Calculated properties

CrZrSb (Pnma), +1.6% uniaxial strain along [010] / r2SCAN+rVV10 / largest single-site spin moment (m<sub>max</sub>): 3.410 Bohr magnetons / E<sub>strain</sub>: 1.825 meV/atom / longitudinal stress in uniaxial tension (+) or compression (−): 1.889 GPa